Relaxed structures from a DFT study of Al on Zr's site next to Si on Hf's site in HfZrO4 (Pc); polar orthorhombic phase, Hf and Zr in alternate (001) planes

They can include metastable forms, forms that only their symmetry keeps from distorting, and reference structures, such as a clean host or a free molecule. Many lattices were held, and may come from another functional. Learned potentials proposed many of the starting structures, and made any amorphous part.

A supercell with the defect (1 Al, 23 Hf, 96 O, 1 Si and 23 Zr atoms, net moment 1 μB), relaxed in HSE06:
144
Lattice="-5.2731 -10.1022 5.0861 -5.25 5.0511 -10.1482 5.2808 -5.0511 -10.1641" pbc="T T T"
Al -0.311 -1.313 -17.619
O -1.422 -4.903 -16.461
O -1.419 0.117 -16.505
O -0.719 -2.211 -15.986
Hf -2.456 -6.252 -15.208
Hf 0.168 -3.867 -15.223
Hf -2.446 -1.192 -15.23
O -1.188 0.188 -13.985
O -3.808 -5.237 -13.944
O -1.182 -4.881 -13.943
O -3.786 -0.179 -13.931
O -1.877 -7.306 -13.472
O -4.497 -7.957 -13.45
O -4.55 -2.852 -13.421
O 0.7 -2.861 -13.434
O -1.911 -2.186 -13.444
Zr -2.766 -9.02 -12.775
Zr -2.736 1.2 -12.751
Zr -5.374 -6.285 -12.689
Zr -0.145 -6.229 -12.667
Zr -2.785 -3.856 -12.676
Zr 2.474 -3.865 -12.676
Zr -0.154 -1.192 -12.705
O -4.139 -10.363 -11.646
O -1.408 -9.936 -11.449
O -4.047 -5.228 -11.391
O 1.163 -5.201 -11.403
O -1.45 -4.871 -11.388
O 3.752 -4.898 -11.371
O -1.418 0.235 -11.417
O -4.039 0.086 -11.348
O -3.358 -7.955 -10.899
O -5.99 -7.301 -10.939
O -0.72 -7.25 -10.872
O -3.391 -2.757 -10.919
O 1.876 -2.823 -10.905
O -5.978 -2.193 -10.853
O -0.74 -2.171 -10.886
O -3.022 2.74 -10.804
Hf -5.074 -8.998 -10.261
Hf -2.444 -11.281 -10.18
Hf 0.194 -8.905 -10.135
Hf -2.465 -6.269 -10.15
Hf 2.889 -6.244 -10.066
Hf -5.074 -3.872 -10.13
Hf 0.178 -3.853 -10.141
Hf -2.45 -1.121 -10.126
Hf -5.151 1.243 -9.951
O -3.838 -10.274 -8.985
O -1.185 -9.93 -8.909
O -3.806 -5.222 -8.875
O 1.524 -5.191 -8.881
O -1.167 -4.883 -8.871
O -3.8 -0.074 -8.851
O -1.172 0.19 -8.9
O 4.323 -5.085 -8.84
O -6.421 -4.874 -8.829
O -6.451 0.168 -8.838
O -1.937 -12.273 -8.372
O -4.578 -7.917 -8.363
O 0.721 -7.884 -8.361
O -7.151 -7.239 -8.388
O -1.926 -7.241 -8.357
O -4.524 -2.84 -8.37
O -1.924 -2.18 -8.381
O 3.393 -7.283 -8.309
O 0.719 -2.86 -8.347
O -7.174 -2.199 -8.349
O -4.584 2.329 -8.263
Zr -0.145 -11.315 -7.612
Zr -2.809 -8.918 -7.647
Zr 2.468 -8.919 -7.57
Zr -5.436 -6.251 -7.573
Zr -0.153 -6.233 -7.593
Zr -8.079 -3.9 -7.552
Zr -2.776 -3.863 -7.606
Zr 2.52 -3.867 -7.581
Zr -5.417 -1.211 -7.568
Zr -0.155 -1.181 -7.622
Zr -2.809 1.326 -7.581
O -9.555 -4.997 -6.564
O -4.055 -10.271 -6.384
O -1.421 0.19 -6.359
O 1.177 -10.26 -6.318
O -1.442 -9.913 -6.336
O -4.095 -5.2 -6.315
O 1.194 -5.225 -6.313
O -1.437 -4.865 -6.303
O -4.07 -0.163 -6.314
O -6.844 -5.029 -6.216
O -8.649 -2.777 -5.866
O -0.74 -12.346 -5.846
O -3.414 -7.856 -5.84
O 1.884 -7.903 -5.79
O -0.74 -7.261 -5.819
O 1.921 -2.857 -5.806
O -3.348 -2.819 -5.821
O -5.997 -2.253 -5.823
O -0.715 -2.186 -5.809
O -3.35 2.182 -5.753
O -6.072 -7.209 -5.638
Hf 0.193 -14.043 -5.067
Hf -2.431 -11.302 -5.102
Hf -5.068 -8.957 -5.066
Hf 0.158 -8.921 -5.057
Hf 0.174 -3.856 -5.058
Hf -2.461 -1.134 -5.088
Hf -2.436 -6.238 -5.045
Hf -5.028 -3.834 -5.029
Si -7.358 -6.122 -4.839
O -8.661 -5.144 -4.216
O -3.812 -10.282 -3.857
O -6.289 -5.02 -3.859
O -1.182 -9.966 -3.8
O -3.728 -5.208 -3.772
O -1.133 -4.878 -3.769
O -3.83 -0.181 -3.794
O -1.204 0.206 -3.823
O -1.885 -12.352 -3.336
O -4.525 -7.932 -3.304
O -1.882 -7.251 -3.288
O -7.188 -7.145 -3.349
O 0.76 -2.842 -3.283
O -1.928 -2.193 -3.32
O -4.543 -2.871 -3.25
Zr -2.76 -8.937 -2.551
Zr -0.176 -1.171 -2.574
Zr -5.321 -6.275 -2.479
Zr -0.126 -6.206 -2.464
Zr -2.741 -3.846 -2.487
O -4.034 -10.283 -1.305
O -1.406 -9.924 -1.236
O -4.061 -5.207 -1.216
O -1.447 -4.899 -1.206
O -3.382 -7.872 -0.807
O -6.029 -7.291 -0.78
O -0.638 -2.224 -0.774
O -3.324 -2.832 -0.693
Hf -2.443 -11.282 -0.001
Hf -5.079 -8.942 -0.018
Hf -2.479 -6.259 0.045
O -3.816 -10.272 1.187
O -3.825 -5.2 1.292
O -4.543 -7.861 1.683
